First-principles data

According to PBEsol on HSE06 geometries, antisite B on the N sublattice (BN) in hexagonal boron nitride (experimental lattice constants, -1 charge state, S = 1/2, approximate C_3v symmetry) has a sum of B atomic spin populations of 0.82 electrons and a sum of N atomic spin populations of 0.18 electrons.